(11-20)-plane 180° domain wall of wz-GaP, inversion domain wall, armchair type by r2SCAN+rVV10 (remark: this method missed its lab check) -> expansion across the wall 9 pm
(10-10)-plane 180° domain wall of wz-AlN, zigzag inversion domain boundary IDB* by r2SCAN+rVV10 (remark: this method missed its lab check) -> expansion across the wall 3 pm